Computed values

At the MACE-MPA-0 (machine-learned potential) level, MgLaSn2 (P4/mmm, tetragonal) shows a formation energy of -0.57 eV/atom. At the HISS level, TaTiSi (P-62m, hexagonal) (lattice parameters set to ZrTiSi values) shows a calculated band gap Eg of 0.00 eV. At the HISS level, ScAgZn2 (F-43m, cubic) shows a calculated band gap Eg of 0.00 eV. At the hybrid DFT (HSE06) level, AlBNP (Pmc2_1, orthorhombic) (+1.5% biaxial strain parallel to (100)) shows a calculated direct band gap of 1.935 eV.